Calculated properties

Formula	Symmetry	System	Method	Remark	Result
WC	P-6m2	free-standing 0.97 nm diameter [10-10] nanowire, 36 atoms per repeat, as W18C18	PBEsol on rescaled r2SCAN geometries	functionals differ widely on its moments	highest atom-resolved magnetic moment 0.00 Bohr magnetons
Mo3Si	Pm-3n	free-standing 0.78 nm diameter [100] nanowire, 16 atoms per repeat, as Mo12Si4	RPBE on rescaled r2SCAN geometries	-	highest atom-resolved magnetic moment 0.37 Bohr magnetons; lowest site magnetic moment (largest moment taken as positive) -0.08 Bohr magnetons; sum of local magnetic moments per 16-atom cell 1.86 Bohr magnetons